| Compound | Space group | Method | Result |
|---|---|---|---|
| La₃PTe₂ | #164 | r²SCAN+rVV10 | mean Bader charge (La) 1.56 e; mean Bader charge (P) -1.88 e; mean Bader charge (Te) -1.40 e |
| Cs₂Cd₂Te₂S | #12 | r²SCAN+rVV10 | mean Bader charge (Cs) 0.78 e; mean Bader charge (Cd) 0.67 e; mean Bader charge (Te) -0.87 e; mean Bader charge (S) -1.17 e |
| ThCr2Si2-type YIr₂Si₂ | - | r2SCAN | mean Bader charge (Y) 1.79 e; mean Bader charge (Ir) -1.65 e; mean Bader charge (Si) 0.75 e |
| SrPtZn4 | P-6m2 | r2SCAN | mean Bader charge (Sr) 1.35 e; mean Bader charge (Pt) -1.27 e; mean Bader charge (Zn) -0.02 e |
| Hf2Co2Al | Cmmm | r2SCAN | mean Bader charge (Hf) 1.37 e; mean Bader charge (Co) -1.75 e; mean Bader charge (Al) 0.76 e |
| TaCuAu | #187 | r2SCAN | mean Bader charge (Ta) 1.16 e; mean Bader charge (Cu) -0.18 e; mean Bader charge (Au) -0.99 e |
| Li₂ZnSi | #194 | r2SCAN | mean Bader charge (Li) 0.86 e; mean Bader charge (Zn) -0.24 e; mean Bader charge (Si) -1.48 e |
| CaRu₂GaC | #63 | r2SCAN | mean Bader charge (Ca) 1.44 e; mean Bader charge (Ru) -0.27 e; mean Bader charge (Ga) 0.04 e; mean Bader charge (C) -0.94 e |
| YIrGa₄ | #51 | r2SCAN | mean Bader charge (Y) 1.64 e; mean Bader charge (Ir) -1.55 e; mean Bader charge (Ga) -0.02 e |
| Cr₂(SO₄)₃ | #14 | r²SCAN+U | mean Bader charge (Cr) 2.04 e; mean Bader charge (S) 4.15 e; mean Bader charge (O) -1.38 e |
| RbNaZrTe₃ | #15 | r²SCAN+rVV10 | mean Bader charge (Rb) 0.82 e; mean Bader charge (Na) 0.84 e; mean Bader charge (Zr) 1.79 e; mean Bader charge (Te) -1.15 e |
| Pt₉Cu₂Zn | #123 | r2SCAN | mean Bader charge (Pt) -0.21 e; mean Bader charge (Cu) 0.51 e; mean Bader charge (Zn) 0.83 e |
| Li₄Co₃Fe(PO₄)₄ | #6 | r²SCAN+U | mean Bader charge (Li) 0.91 e; mean Bader charge (Co) 1.48 e; mean Bader charge (Fe) 1.53 e; mean Bader charge (P) 3.86 e; mean Bader charge (O) -1.56 e |
| Hf₃Fe₂Zn₃ | #189 | r2SCAN | mean Bader charge (Hf) 1.36 e; mean Bader charge (Fe) -1.16 e; mean Bader charge (Zn) -0.59 e |
| Y₂MnRh₄Ge₃ | #115 | r2SCAN | mean Bader charge (Y) 1.80 e; mean Bader charge (Mn) 0.64 e; mean Bader charge (Rh) -1.01 e; mean Bader charge (Ge) -0.07 e |
| VW₅Al₂ | #115 | r2SCAN | mean Bader charge (V) 0.81 e; mean Bader charge (W) -0.78 e; mean Bader charge (Al) 1.55 e |